DFT results

LAK on r²SCAN geometries gives an In atom (neighbours O at 2.04, 2.05, 2.07 and 2.08 Å; nearest metal Ga at 3.27 Å; 4.55 Å from the defect) at an O vacancy (charge +1; the missing O was bonded to 1 In, 1 Ga and 2 Zn; nearest metals Ga at 1.7 Å, Zn at 2.1 Å, Zn at 2.2 Å, In at 2.4 Å and Zn at 3.5 Å) in amorphous In-Ga-Zn oxide (In:Ga:Zn = 4:2:3) (remark: not checked against measurements; a learned potential made the glass; the isotropic part lacks core polarization; this form is never the stable one in HSE06) an A_iso(¹¹⁵In) of 86.0 MHz, a ¹¹⁵In hyperfine coupling tensor principal component (smallest in magnitude) of 83.0 MHz, a ¹¹⁵In A-tensor principal value (middle by absolute value) of 83.0 MHz and a largest-magnitude eigenvalue of the In-115 hyperfine matrix of 92.0 MHz.

PBEsol predicts that Ruddlesden-Popper Sr4Zr3O10 (stress-free, space group P21/c, the ideal Ruddlesden-Popper cell's axes a ≤ b) (remark: the same calculation in r2SCAN+rVV10 missed its lab check; the Ruddlesden-Popper cell can't hold tilts that may lower it) has a soft-mode frequency along the a axis of 120 cm-1, a wavenumber of the soft transverse optical phonon polarised along b of 120 cm-1, a soft-mode frequency along the c axis of 149 cm-1, a soft-mode fraction of the ionic dielectric constant along a of 0.12, a soft-mode share of the b-axis lattice permittivity of 0.12 and a fractional soft-mode contribution to ε_ion along c of 0.22.

r²SCAN + spin-orbit coupling gives tetragonal Ru4 Sn6 Y1 (space group I-42m, no. 121) (DFT-r2SCAN optimised crystal structure) a ballistic-limit conductance per cross-sectional area, current crossing the (001) plane of 0.201 ×10¹⁵ S/m², a ballistic-limit conductance per cross-sectional area, current crossing the (100) plane of 0.177 ×10¹⁵ S/m², a ballistic-limit conductance per cross-sectional area, current crossing the (110) plane of 0.171 ×10¹⁵ S/m², a ballistic-limit conductance per cross-sectional area, current crossing the (101) plane of 0.190 ×10¹⁵ S/m² and a ballistic-limit conductance per cross-sectional area, current crossing the (111) plane of 0.183 ×10¹⁵ S/m².

RPBE//rev-vdW-DF2 gives the step in which adsorbed CHCHCHCHC and adsorbed O react to give adsorbed CHCHCCHC and adsorbed OH on Co(0001) a ΔE‡ from the separately adsorbed reactants of 1.43 eV.

HSE06 predicts that copper at an interstitial site (Cu_{i}) in quartz (SiO2) (space group P3221, no. 154) (global-minimum configuration found for each charge state) (remark: not checked against measurements) has a ΔEf (q = +1, EF = E_VBM) at a hydrostatic volume change ΔV/V0 = -1.5% of 28 meV, a ΔEf (q = +1, EF = E_VBM) at a hydrostatic volume change ΔV/V0 = +1.5% of -23 meV, a ΔE_form (-2% biaxial strain, (001) plane, q = +1, EF at VBM) of 90 meV, a ΔE_form (+2% biaxial strain, (001) plane, q = +1, EF at VBM) of -59 meV, a change in defect formation energy at -1% strain under uniaxial stress along [100] for charge state +1, most favorable orientation, Fermi level at the VBM of 6 meV and a change in defect formation energy at +1% strain under uniaxial stress along [100] for charge state +1, most favorable orientation, Fermi level at the VBM of -14 meV.

harmonic transition-state theory on RPBE//rev-vdW-DF2 predicts that splitting of chemisorbed SiBrCl2 into adsorbed SiBrCl and a chlorine adatom on Si-terminated TaSi2(10-12) has a log10(kf/s⁻¹) at 200 °C of 12.2, a log10(kf/s⁻¹) at 300 °C of 12.3, a log10(kf/s⁻¹) at 400 °C of 12.3 and a log10 kb (s⁻¹ per site, unit coverages) at 300 °C of 10.6.

scalar-relativistic r²SCAN gives a single gas-phase pair of neutral Zn and Bi atoms (spin treatment: unrestricted, state: lowest found) a twice the total spin projection (2S_z) at 2.6 Å of 3 and a twice the total spin projection (2S_z) at 2.8 Å of 3.

PBEsol on HSE06 geometries gives the sulfur–oxygen complex (S_{Si}–O_{i}) in diamond cubic Si (space group Fd-3m, no. 227) (charge +1, spin 1/2, about C1 symmetry, nucleus: Si with 4 Si at 2.35 to 2.36 Å, 5.78 Å from the atom with the most spin) a Voronoi spin population of the atom of 0.017 electrons.

LDA gives wurtzite AlN with O on 6.25% of the anion sites and compensating vacancies on 2.08% of the cation sites ((0001) film at -3% biaxial strain, Al47N45O3 cell, single domain) (remark: not checked against measurements) a piezoelectric coefficient e33 of 1.11 C/m², a piezoelectric coefficient e31 of -0.85 C/m², a piezoelectric coefficient e15 of -0.58 C/m² and an effective e31 of a clamped film of -1.13 C/m².

DD-r²SCAN predicts that the arsenic–magnesium complex (AsC–MgC) in cubic diamond (C) (global-minimum configuration found for each charge state) has a defect relaxation volume for q = 0 of 18.5 Å^3, a strain derivative of the formation energy in charge state 0 under tensile biaxial strain in the (001) plane of -968 meV/%, a strain sensitivity of the defect formation energy under [110] uniaxial tensile stress, signed minimum over orientations (q = 0) of -629 meV/% and a strain derivative of the defect formation energy for uniaxial stress along [110] (tensile strain positive), charge state 0, maximum over defect orientations of -329 meV/%.

r²SCAN+rVV10 gives the reaction aniline → NHPh* + H* (dissociative adsorption) on clean W(110) (1.13 nm² supercell) (remark: this method missed its lab check on barriers) a transition-state energy relative to the adsorbed state of 0.92 eV, a ΔE‡ measured from the infinitely separated reactants of -2.77 eV and an Ea,rev of 1.05 eV.

PBEsol on HSE06 geometries predicts that the boron–hydrogen complex (B_{Si}–H_{i}) in sinoite (Si2N2O) (charge -1, spin 1/2, about C1 symmetry, nucleus: Si with 1 O at 1.64 Å and 3 N at 1.71 to 1.74 Å, 2.82 Å from the atom with the most spin) (remark: this charge is never the stable one; the isotropic part lacks core polarization) has a ²⁹Si isotropic hf coupling (Axx + Ayy + Azz)/3 of -2.14 MHz and an anisotropic part b of the silicon-29 hyperfine interaction (where A∥ = a + 2b) of -0.50 MHz.

PBEsol (partly with r²SCAN force constants) + T-matrix and Boltzmann transport predicts that C on O's site in bixbyite In2O3 (space group Ia-3) (charge -1, 1 unpaired electron, no free-carrier scattering, 1e20 defects/cm³) (remark: the same calculation in r2SCAN missed its lab check on dopants that give free carriers; the defect's scattering is probably a little low; leaves out scattering by the defect's spin or reorientation; the change in the bonds probably reaches beyond the atoms calculated) has a loss of lattice thermal conductivity (LTC) at 300 K of 11 % and a 300 K thermal resistivity rise due to defects of 9.7 m K/kW.

PBEsol gives TiO2 in the rutile structure with Ge occupying 1 of the Ti sites in 8 formula units (pseudomorphic (110) layer on MoO2, Cm symmetry) (remark: not checked against measurements; for one orientation of the dopants) a softest optical mode frequency at Γ (24 atoms per cell, LO-TO splitting not included) of 61 cm-1 and an ω_max(Γ) (optical modes, 24-atom cell, no LO-TO splitting) of 806 cm-1.

DD-PBE0 on HSE06 geometries predicts that aluminum at the titanium position (AlTi) in tetragonal SrTiO3 (space group I4/mcm, no. 140) (charge 0, spin 1/2, about C1 symmetry, nucleus: Sr with 12 O at 2.65 to 2.86 Å, 2.79 Å from the atom with the most spin, mean of 2 alike) (remark: this charge is never the stable one; some of the distortion may be the host's own; the isotropic part lacks core polarization) has a strontium-87 Fermi-contact hyperfine coupling of 3.18 MHz and an axial hyperfine constant b(⁸⁷Sr) (with A∥ = a + 2b) of -0.23 MHz.

rev-vdW-DF2//r²SCAN+rVV10 predicts that the reaction N-H* + Hf(OtBu)4 → N-Hf(OtBu)3* + tBuOH (Hf(OtBu)4 = tetrakis(tert-butoxo)hafnium) on AlN(0001) with 0.75 ML NH2 + 0.25 ML NH3 on the surface Al atoms (surface cell area 1.00 nm²) (remark: not checked against measurements; the polar slab has an unscreened field) has a reaction energy with the products still adsorbed, referenced to the separated reactants of 0.33 eV, a ΔE_rxn (separated reactants → separated products) of 0.48 eV, an overall energy change from isolated reactants to isolated products (with annealing of the surface) of -0.90 eV and a product desorption energy of 0.14 eV.